Simulation summary

r²SCAN+U predicts that Ba2GdFeO6 (space group Fm-3m, #225) has an electrons per atom (filled shells, Ba 5p) of 5.9, a band centre from the valence band top (filled shells, Ba 5p) of -10.57 eV, an electrons per atom (filled shells, Gd 5d) of 1.4, a band centre from the valence band top (filled shells, Gd 5d) of -2.63 eV, an electrons per atom (filled shells, Gd 4f) of 7.1 and a band centre from the valence band top (filled shells, Gd 4f) of -2.27 eV.
r²SCAN gives La5Bi (space group Cmmm, #65) an electrons per atom (filled shells, Bi 6p) of 3.5 and a band centre from the Fermi level (filled shells, Bi 6p) of -2.74 eV.
r²SCAN gives Ni8In2As (space group P4/mmm, #123) an electrons per atom (filled shells, As 4s) of 1.6, a band centre from the Fermi level (filled shells, As 4s) of -12.74 eV, an electrons per atom (filled shells, As 4p) of 3.9 and a band centre from the Fermi level (filled shells, As 4p) of -5.17 eV.
r²SCAN predicts that YPt2GaSi (space group P4/nmm, #129) has an electrons per atom (filled shells, Ga 4p) of 2.3, a band centre from the Fermi level (filled shells, Ga 4p) of -3.56 eV, an electrons per atom (filled shells, Si 3p) of 2.9 and a band centre from the Fermi level (filled shells, Si 3p) of -4.44 eV.